Simulation summary

r2SCAN+U predicts that MgMnFeO4 (space group P4122) has a calculated electronic band gap of 0.92 eV.
hybrid DFT (HSE06) gives irarsite (IrAsS) (space group #198) a calculated electronic band gap of 2.46 eV.
hybrid DFT (HSE06) gives Eu$_{2}$B$_{5}$O$_{9}$(OH)·H$_{2}$O (space group #1) a calculated electronic band gap of 3.09 eV.
hybrid DFT (HSE06) gives LuOBr (space group P4/nmm) a calculated electronic band gap of 5.50 eV.
hybrid DFT (HSE06) predicts that KMnF$_{4}$·H$_{2}$O (space group #15) has a calculated electronic band gap of 3.74 eV.
DFT (r2SCAN) gives TaNi2Ru (space group P4/mmm) a calculated electronic band gap of 0.00 eV.
hybrid DFT (HSE06) predicts that K$_{3}$AlSe$_{3}$ (space group #14) has a calculated electronic band gap of 3.52 eV.
hybrid DFT (HSE06) predicts that C$_{8}$H$_{8}$N$_{4}$S (space group #2) has a calculated electronic band gap of 3.34 eV.